First-principles data

reactant adduct in the vapor-phase protolysis step AlF3 + H2O2 → Al(OOH)F2 + HF, S = 0 | PW6B95-D3(BJ)//ωB97X-D3(BJ) (remark: not checked against measurements) | H(298 K) − ΣH(free reactants, 298 K): -115.1 kJ/mol
4H-SiC, cadmium incorporated on the silicon sublattice (Cd(Si)), Wyckoff 2b site, 4-fold coordinated by C, mean neighbour distance 1.89 Å | r2SCAN with HSE06 band edges (remark: a further charge may be stable) | maximum stable charge state: 1 e | lowest charge state that is stable: -2 e
bare Ru(0001), band of the in-plane vibration of H bonded to three Ru (the higher in wavenumber of 2 such; one mode per cell) at the reacting site before the step Et* + H* → C2H6 (earlier: C2H6 dissociates at a bond to H), 1.0 nm² cell | r2SCAN+rVV10 (remark: such values missed their lab check in r2SCAN+rVV10) | harmonic frequency: 908 cm^-1 | harmonic wavenumber with deuterium substituted for hydrogen: 643 cm^-1
β-Si3N4 (0001) with surface densities of 6.0 nm⁻² for NH2 and 6.0 nm⁻² for NH, F atom (in F5H5HfN3W; bonded to W; accepting an H bond from N; one of 3 alike) of the adsorbed product of the step Hf-N-H* + WF6 → Hf-N-WF5* + HF (earlier: HfCl4 binds at N-H and loses Cl as HCl, then NH3 replaces the grafted group's Cl with NH2, releasing HCl (three times)), 0.67 nm⁻² coverage | r2SCAN ΔSCF on r2SCAN+rVV10 geometries (remark: its lab check passed, but had no case like this; the product may have lower forms) | F 1s BE (vs. E_vac of the adsorbate-free surface, one-point calibration to experiment): 689.05 eV
a parallel bilayer of MoSe2 midway between AbA BcB and AbA CaC stacking, under a vertical pressure of 4 GPa, sites lettered from the bottom, anions in capitals | r2SCAN+rVV10 (remark: not checked against measurements) | H − H(AbA BcB): 38.86 meV per unit cell | interlayer gap Δz between the interfacial atomic planes: 2.991 Å
reaction Mo(PhMe)* + O* → Mo(cyclo[C(CH2)CHCHCHCHCH])* + OH* on Mo(110) | r2SCAN+rVV10//rev-vdW-DF2 (remark: the same calculation in rev-vdW-DF2 missed its lab check; the barrier may be far too high, as the path may not begin at the reactant's lowest pose) | activation barrier from reactants adsorbed at infinite separation: 2.04 eV
(2×1)-reconstructed Si(100) surface with each dimer atom capped by one H, C atom (in C5H5Co; bonded to H, 2 C and Co; one of 5 alike) of the adsorbed product of the step Si-H* + CoCp2 → Si-Co(C5H5)* + CpH, 0.85 nm⁻² coverage | PBEsol ΔSCF on r2SCAN+rVV10 geometries (remark: its lab check passed, but had no case like this; the product may have lower forms; less sure, as electrons probably drifted into a level that the hole pulls down) | C 1s BE (vs. E_vac of the adsorbate-free surface, one-point calibration to experiment): 289.41 eV
amorphous TiO2 with 4.1×10¹⁴ OH/cm², bis(2,4-dimethylpentadienyl)ruthenium adsorbed, in-plane cell area 1.46 nm² | r2SCAN+rVV10 (remark: not checked against measurements; one patch of a glass that a learned potential made) | molecular adsorption energy (negative if bound): -1.30 eV